Simulation summary

crystal  space group  case  theory  remark  result
In-Ga-Zn oxide (amorphous, 1:3:6 metal atomic ratio)  -  O atom (neighbours Ga at 1.88 Å (which has 5 O), Zn at 2.00 Å (4 O), In at 2.11 Å (5 O); 2.81 Å from the defect) at interstitial H (charge -1; as H on metal; nearest metals Zn at 1.7 Å, In at 1.9 Å, Zn at 2.8 Å, Zn at 2.9 Å and Zn at 3.2 Å)  r2SCAN meta-GGA  not checked against measurements; a learned potential made the glass; usually not the lowest form at this charge; without the cell's charged background, about 0.2 eV higher per unit of positive charge; with the core hole its sign may differ  initial-state O 1s core-level shift (CLS) from the mean O binding energy in the defect-free film -0.61 eV; initial-state ΔBE(O 1s) vs. the same atom without the defect -0.37 eV
amorphous InGaZnO4  -  O atom (bonded to 1 In and 2 Ga; 2.50 Å from the defect) at an O vacancy (charge 0; the missing O was bonded to 1 In and 2 Ga; nearest metals Ga at 1.9 Å, In at 2.2 Å, Ga at 3.0 Å, In at 3.0 Å and Zn at 3.5 Å)  r2SCAN meta-GGA  such values missed their lab check; a learned potential made the glass; includes a lasting rearrangement of the glass  ¹⁷O quadrupolar coupling constant C_Q 5.02 MHz; EFG asymmetry parameter η 0.20
clean (111) facet of Pt  -  reaction HfCpCl3 → C5H4Cl3Hf* + H* (by C-H scission; HfCpCl3 = trichloro(cyclopentadienyl)hafnium), surface cell area 1.07 nm²  r²SCAN+rVV10  its electronic state is in doubt  atoms-in-molecules (AIM) charge of the reacting C atom at the transition state -0.27 e; atoms-in-molecules (AIM) charge of the reacting H atom at the transition state 0.12 e
gas-phase reaction SnH3(CF3) → SnH2 + CHF3  -  -  PBE0-D3(BJ)  not checked against measurements  ΔH(298 K) of reaction 41.0 kJ mol⁻¹; molar reaction entropy Δ_rS_m at 298 K and 1 bar 149 J/(mol K)
NH$_3$* + I* -> NH$_2$* + HI* step on the Ru/Si-terminated CsCl-type RuSi(110) slab  -  -  optB88-vdW//rev-vdW-DF2  the same calculation in rev-vdW-DF2 missed its lab check  activation energy relative to the separately adsorbed reactants 1.85 eV
anation of [Ru(H$_2$O)$_6$]³⁺ by NO$_2$⁻ in aqueous medium to yield [Ru(NO$_2$)(H$_2$O)$_5$]²⁺ and H$_2$O  -  ligand, in any protonation state: nitrite  PBE0-D3(BJ)/SMD//B3LYP-D4 with no outer waters  the same calculation in ωB97M-V/SMD missed its lab check; the method's mean absolute error on like measurements is 8.8 log units  log K for binding at 25 °C 18.1
OH_S in free-standing monolayer 1T-PtS$_2$  -  -  HSE06 hybrid DFT  -  most positive stable charge state 1 e; q$_{min}$ (stable charge states) -1 e
β-phase Ga$_2$O$_3$(010) surface after hydroxylation, with areal densities of 5.8 nm⁻² for terminal OH and 5.8 nm⁻² for bridging OH  -  reaction O-H* + TiCl4 → O-TiCl3* + HCl (first ligand exchange), 1.37 nm² supercell  r²SCAN+rVV10  -  ZPE correction to the adsorption energy of the unreacted adsorbed state 0.02 eV
hexagonal ruthenium metal (Ru)  P6$_3$/mmc, no. 194  migration of the F interstitial, at the highest-energy transition state for diffusion along [001], F coordinated by 3 Ru  r2SCAN meta-GGA  -  ħω of F (softer of two modes perpendicular to the path, fixed host) 85 meV; ħω of F (stiffer of two modes perpendicular to the path, fixed host) 85 meV
substitutional N on an O site with added H near the amorphous Al$_2$O$_3$/amorphous InGaZn$_4$O$_7$ interface  -  6.4 Å into the a-InGaZn$_4$O$_7$ from interface 1  TASK  one site in one model; the glass itself may hold the carrier; includes a wider rearrangement of the stack; its depth differs with its charge; the same calculation in HSE06 missed its lab check  (+4/+3) charge transition level above the VBM of amorphous InGaZn$_4$O$_7$ 0.39 eV; (+3/0) charge transition level above the VBM of amorphous InGaZn$_4$O$_7$ 0.22 eV
single Ru adatom on bare C54-TiSi2(001)  -  -  r²SCAN+rVV10  this method missed its lab check on metal adatoms; probably depends on the cell's size; the thin slab distorts; the surface is metastable, as it has a lower form; one such structure, met by chance  adsorption energy referenced to the free atom, for the incorporated or reconstructed state -8.041 eV
the gas-phase dissociative ionization e⁻ + ReO(NMe2) → Re(NMe2)⁺ + O + 2 e⁻  -  -  r²SCAN-D4//ωB97X-D3(BJ)  not checked against measurements; a ground state's spin is unsure  thermochemical onset at 0 K 13.83 eV
diamond cubic Si  Fd-3m  interstitial C, charge +1, 1 unpaired electron, no free-carrier scattering  r²SCAN + T-matrix and Boltzmann transport  this method missed its lab check on dopants that give free carriers; leaves out scattering by the defect's spin or reorientation  defect concentration for a 10% reduction in lattice thermal conductivity at room temperature 4.9e+18 per cm³; defect concentration for a 50% reduction in lattice thermal conductivity at room temperature 8.7e+19 per cm³
monoclinic hafnium dioxide  -  $\mathrm{Ta_{Hf}}$-$\mathrm{H_{i}}$ complex, C1-symmetric defect with net charge 0  RPBE at r²SCAN's lattice  -  hydrogen–tantalum bond distance in the defect center 1.765 Å
bond scission of adsorbed CH$_2$CCHC that gives CHCCHC* and H* on rhodium (111)  -  -  rev-vdW-DF2  not checked against measurements  surface reaction energy ΔE, each adsorbate in its own cell 0.01 eV
SiHMe3 adsorbed on bare W(110)  -  molecular adsorption, coverage 0.88 nm⁻²  r²SCAN+rVV10  this method missed its lab check; at best metastable, as a reacted form is lower in r2SCAN+rVV10  adsorption energy E$_{ads}$ (negative = exothermic) -0.50 eV
α-aluminium oxide  -  $\mathrm{C_{Al}}$-$\mathrm{Si_{Al}}$ complex, charge +2, atom: O with 1 C at 1.30 Å and 1 Al at 2.02 Å, 1.3 Å from the defect  r²SCAN ΔSCF  such values missed their lab check  O 1s core-level shift relative to the perfect crystal 3.17 eV; initial-state term of ΔE$_B$(O 1s) (defective minus perfect crystal) 3.26 eV; final-state relaxation contribution to the O 1s BE shift from the perfect-lattice value -0.09 eV
hydrogen interstitial near the heterointerface of an amorphous HfO$_2$ film on amorphous Al$_2$O$_3$  -  d = 0.8 Å from interface 2 into a-Al$_2$O$_3$, bonding: 1 O (q = +1), 2 Hf (q = -1), E$_F$ = VBM of a-HfO$_2$, reference: molecular H$_2$  HSE06 hybrid DFT  one site in one model; not converged with the cell's size; not checked against measurements  formation energy, charge state -1 3.77 eV
clean Mo(110) single-crystal surface  -  ordered monolayer of the phosphonic acid C8H19O3P (R-PO(OH)2 → RPO3H* + ½ H2, R = octyl), coverage 4.09 molecules nm⁻², 2 per surface cell  r²SCAN+rVV10 on rev-vdW-DF2 geometries  not checked against measurements  energy change per molecule on reaction of the gas with the uncoated surface (negative if energy is released) -3.57 eV; work function of the unfunctionalized surface 4.77 eV
(110)-cut slab of B1-AlN (Fm-3m) with 6 cationic layers and vacuum on both sides  -  pristine surface  one-shot HSE06 on r²SCAN+rVV10 orbitals and geometries  not checked against measurements  specific surface energy (mean of both faces) 3.50 J m-2; total energy with respect to the bulk wurtzite structure (space group P63mc) 1150.3 meV per cation; energy of the crystal that it was cut from relative to the bulk wurtzite (P63mc) phase 314.4 meV per cation
dehydrated a-SiO$_2$ (strained, exposed Si sites, 1.4 free OH nm⁻²)  -  P atom (bonded to 3 H, and to Si of the surface) of intact adsorbed PH3, coverage = 0.69/nm2  HSE06 ΔSCF on r²SCAN+rVV10 geometries  its lab check passed, but had no case like this; one small patch, and a learned potential made the glass; the surface is metastable, as it has a lower form  P 2p3/2 XPS peak position on a binding-energy scale zeroed at the adsorbate-free surface's vacuum level and calibrated with one measured line 138.63 eV
aqueous conversion of [Fe(NH3)3(OH)(H2O)2]²⁺ (octahedral, sextet) to [Fe(NH3)3(OH)(H2O)2]²⁺ (octahedral, doublet)  -  -  ωB97M-V/SMD//B3LYP-D4 with no outer waters  not checked against measurements  standard Gibbs free energy change at 25 °C 40.1 kJ mol⁻¹
Si-H cleavage reaction between the HF$_2$⁻ anion and SiGe in aqueous media (cluster model: SiH(GeH$_3$)$_2$-H)  -  associative pathway, 3 additional explicit waters, etchant concentration 1 mol/L  PBE0-D3(BJ)/SMD//B3LYP-D4  this method missed its lab check  reactant-complex free energy at 25 °C, referenced to the free reactants 30.9 kJ mol⁻¹; relative Gibbs energy of TS1 (Si-F formation, 25 °C, separated reactants taken as zero) 63.9 kJ mol⁻¹; G(adduct intermediate) − G(separated reactants) at 25 °C 60.9 kJ mol⁻¹; Gibbs free energy of TS2 (Si–H bond cleavage with H transfer) relative to the separated reactants at 25 °C 80.0 kJ mol⁻¹; Gibbs energy ΔG of the post-reactive complex relative to the reactants at infinite separation (25 °C) -23.9 kJ mol⁻¹
(3-aminopropyl)triethoxysilane adsorbed on 4H-SiC(0001), with one OH on each top Si atom  -  molecular adsorption, coverage 0.56 nm⁻²  RPBE-D3//r²SCAN+rVV10  not checked against measurements; an idealized termination  adsorption energy E$_{ads}$ (negative = exothermic) -1.06 eV